First-principles data

HSE06 ΔSCF run on o-Hf₀.₅Zr₀.₅O₂(100)/a-SiO₂ heterostructure, Zr atom (bonded to 7 O at 2.01 to 2.63 Å; 2.5 Å from the defect's centre; 1.5 Å into the orthorhombic Hf0.5Zr0.5O2 from the interface) at an O vacancy with added N (charge +3; spin moment 2 μB; 0.1 Å into the orthorhombic Hf0.5Zr0.5O2 from the interface) in a stack (remark: atoms' shifts narrowly missed their lab check; one small model of the interface; the alloy is an ordered stand-in; the mean of any spin-split line; includes a wider rearrangement of the stack; atoms move off their sites) finished: Zr 3d core-level shift from the average line within undefected orthorhombic-phase Hf₀.₅Zr₀.₅O₂ = 1.07 eV
PBEsol ΔSCF on r2SCAN geometries run on monoclinic ZrO2 (P21/c), Cr on Zr's site, charge +2, atom: Zr with 7 O at 1.98 to 2.86 Å, 4.2 Å from the defect (remark: such values missed their lab check, which had only other elements; metastable, as the same atoms form a lower defect; the ground state's spin is unsure) finished: Zr 3d core-electron binding energy shift (ΔCEBE) relative to the pristine lattice = 0.27 eV
PBEsol ΔSCF on HSE06 geometries run on amorphous ZrO₂ film on amorphous Al₂O₃, Zr atom (bonded to 7 O at 2.08 to 2.23 Å; 2.2 Å from the defect's centre; 4.0 Å into the amorphous ZrO2 from the interface) at an O vacancy (charge +2; 4.1 Å into the amorphous ZrO2 from the interface) in a stack (remark: atoms' shifts narrowly missed their lab check; one small model of the interface; includes a wider rearrangement of the stack) finished: Zr 3d chemical shift relative to the same atom in the absence of the defect = 0.45 eV, contribution of initial-state effects to the zirconium 3d XPS shift compared with the same atom without the defect = 0.50 eV, final-state (screening) contribution to the Zr 3d binding energy shift relative to the same atom in the defect-free structure = -0.05 eV